a-GaZnO (Ga:Zn = 5:1), Ga atom (with a share of the trapped electrons; neighbours O at 1.87, 1.89 and 1.91 Å; nearest metal Ga at 2.42 Å; 1.61 Å from the defect) at an O vacancy holding one H (charge -1; as H on metal; the missing O was bonded to 2 Ga and 1 Zn; nearest metals Ga at 1.6 Å, Ga at 1.6 Å, Zn at 2.3 Å, Ga at 2.9 Å and Ga at 3.1 Å); HSE06 on r2SCAN geometries (remark: such values missed their lab check; a learned potential made the glass; metals trap two of the electrons); ⁷¹Ga quadrupolar coupling constant C_Q -23.7 MHz; quadrupolar asymmetry 0.48
a-InGaO (In:Ga = 1:5), Ga atom (bonded to 4 O; 2.99 Å from the defect) at an O vacancy holding one H (charge +1; as H on metal; the missing O was bonded to 4 Ga; nearest metals Ga at 1.9 Å, Ga at 2.1 Å, Ga at 2.5 Å, Ga at 2.7 Å and Ga at 3.0 Å); r2SCAN (remark: such values missed their lab check; a learned potential made the glass; the structure isn't a minimum in HSE06; includes a lasting rearrangement of the glass); ⁷¹Ga quadrupolar coupling constant C_Q 19.5 MHz; quadrupolar asymmetry 0.56
amorphous multicomponent oxide with In, Ga and Zn cations in a mole ratio of 1:4:1, Ga atom (bonded to 4 O; 3.95 Å from the defect) at an O vacancy holding one H (charge +1; as H on metal; the missing O was bonded to 2 Ga and 1 Zn; nearest metals Ga at 1.7 Å, Ga at 2.2 Å, Zn at 2.7 Å, Ga at 2.9 Å and Ga at 3.5 Å); r2SCAN (remark: such values missed their lab check; a learned potential made the glass); ⁷¹Ga quadrupolar coupling constant C_Q 13.3 MHz; quadrupolar asymmetry 0.74